orthorhombic CoLa₂O₄
functional: r2SCAN+U shifted to the HSE06 gap
refractive index extrapolated to infinite wavelength: 2.15
high-frequency dielectric constant ε∞: 4.61
n at 589 nm: 2.20
birefringence in the long-wavelength limit: 0.063
birefringence (λ = 589 nm): 0.061
Vd: 28

Cm2PoO2 in I4/mmm
functional: r2SCAN shifted to the HSE06 gap
refractive index extrapolated to infinite wavelength: 2.83
high-frequency dielectric constant ε∞: 8.03
n at 589 nm: 3.25
birefringence in the long-wavelength limit: 0.292
birefringence (λ = 589 nm): 0.560
direct absorption edge (α = 1 μm⁻¹): 1.88 eV

Al₃BC in P6₃/mmc
functional: r2SCAN shifted to the HSE06 gap
refractive index extrapolated to infinite wavelength: 3.17
high-frequency dielectric constant ε∞: 10.1
n at 589 nm: 3.56
birefringence in the long-wavelength limit: 0.389
birefringence (λ = 589 nm): 0.653
direct absorption edge (α = 1 μm⁻¹): 2.65 eV

C₄H₈CuN₂O₄ in P2₁/c
functional: r2SCAN+rVV10 shifted to the HSE06 gap
refractive index extrapolated to infinite wavelength: 1.66
high-frequency dielectric constant ε∞: 2.76
n at 589 nm: 1.68
birefringence in the long-wavelength limit: 0.213
birefringence (λ = 589 nm): 0.230
Vd: 50

AcNaI₄ in C2/m
functional: r2SCAN+rVV10 shifted to the HSE06 gap
refractive index extrapolated to infinite wavelength: 1.94
high-frequency dielectric constant ε∞: 3.77
n at 589 nm: 2.01
birefringence in the long-wavelength limit: 0.056
birefringence (λ = 589 nm): 0.066
Vd: 21

ReHg₂O₅ in P1̄
functional: r2SCAN+rVV10 shifted to the HSE06 gap
refractive index extrapolated to infinite wavelength: 2.15
high-frequency dielectric constant ε∞: 4.62
n at 589 nm: 2.25
birefringence in the long-wavelength limit: 0.186
birefringence (λ = 589 nm): 0.260
direct absorption edge (α = 1 μm⁻¹): 2.85 eV

In₂BiLiO₆ in R3
functional: r2SCAN shifted to the HSE06 gap
refractive index extrapolated to infinite wavelength: 2.07
high-frequency dielectric constant ε∞: 4.29
n at 589 nm: 2.17
birefringence in the long-wavelength limit: 0.035
birefringence (λ = 589 nm): 0.033
direct absorption edge (α = 1 μm⁻¹): 2.83 eV

NiF₃ (nickel(III) fluoride) in R3̄
functional: r2SCAN+U shifted to the HSE06 gap
refractive index extrapolated to infinite wavelength: 2.11
high-frequency dielectric constant ε∞: 4.46
n at 589 nm: 2.40
birefringence in the long-wavelength limit: 0.064
birefringence (λ = 589 nm): 0.098
direct absorption edge (α = 1 μm⁻¹): 2.78 eV

ZrIrCuSn in F-43m
functional: r2SCAN shifted to the HSE06 gap
refractive index extrapolated to infinite wavelength: 4.64
high-frequency dielectric constant ε∞: 21.5
n at 589 nm: 6.22
direct absorption edge (α = 1 μm⁻¹): 1.52 eV
computed absorption onset energy minus bandgap: 0.82 eV
direct absorption edge (α = 10 μm⁻¹): 1.73 eV

Cs3VF8 in P63mc
functional: r2SCAN shifted to the HSE06 gap
refractive index extrapolated to infinite wavelength: 1.63
high-frequency dielectric constant ε∞: 2.67
n at 589 nm: 1.08
birefringence in the long-wavelength limit: 0.086
birefringence (λ = 589 nm): 1.467
direct absorption edge (α = 1 μm⁻¹): 1.76 eV

ErSm₂Tl₃Se₆ in C2/m
functional: r2SCAN+rVV10 shifted to the HSE06 gap
refractive index extrapolated to infinite wavelength: 2.74
high-frequency dielectric constant ε∞: 7.53
n at 589 nm: 3.01
birefringence in the long-wavelength limit: 0.074
birefringence (λ = 589 nm): 0.096
direct absorption edge (α = 1 μm⁻¹): 2.74 eV

FeCa₂N₂ in Pnma
functional: r2SCAN shifted to the HSE06 gap
refractive index extrapolated to infinite wavelength: 2.72
high-frequency dielectric constant ε∞: 7.41
n at 589 nm: 3.23
birefringence in the long-wavelength limit: 0.290
birefringence (λ = 589 nm): 0.620
direct absorption edge (α = 1 μm⁻¹): 1.87 eV

Mo₄GdNa₅O₁₆ in I4₁/a
functional: r2SCAN shifted to the HSE06 gap
refractive index extrapolated to infinite wavelength: 1.90
high-frequency dielectric constant ε∞: 3.62
n at 589 nm: 1.95
birefringence in the long-wavelength limit: 0.003
birefringence (λ = 589 nm): 0.004
Vd: 30

Sn₂MgNa₂S₆ in C2/m
functional: r2SCAN shifted to the HSE06 gap
refractive index extrapolated to infinite wavelength: 2.32
high-frequency dielectric constant ε∞: 5.37
n at 589 nm: 2.45
birefringence in the long-wavelength limit: 0.148
birefringence (λ = 589 nm): 0.193
Vd: 13

Ti7Sn3O20 in Cmmm
functional: r2SCAN shifted to the HSE06 gap
refractive index extrapolated to infinite wavelength: 2.28
high-frequency dielectric constant ε∞: 5.18
n at 589 nm: 2.37
birefringence in the long-wavelength limit: 0.147
birefringence (λ = 589 nm): 0.154
Vd: 19

Hg₂Li₃SbO₆ in C2/m
functional: r2SCAN shifted to the HSE06 gap
refractive index extrapolated to infinite wavelength: 2.07
high-frequency dielectric constant ε∞: 4.29
n at 589 nm: 2.16
birefringence in the long-wavelength limit: 0.149
birefringence (λ = 589 nm): 0.187
direct absorption edge (α = 1 μm⁻¹): 2.72 eV